First-principles data

formula & system & theory & remark & (+5/+3) charge transition level above the VBM of amorphous InGaZnO4 [eV] \\
\hline
an O vacancy with 2 N in place of 2 O beside it near the interface of amorphous SiO2 on amorphous InGaZnO4 (model 2) & 0.5 Å into the amorphous InGaZnO4 from interface 2 & TASK & one site in one model; the glass itself may hold the carrier; involves a charge at which two N have bonded as N2 or its anion; the defect moves or rebonds away from this site; a nearby site is lower; a lower state of another sort isn't counted; includes a wider rearrangement of the stack; an unsure charge correction; the same calculation in HSE06 missed its lab check & 0.43 \\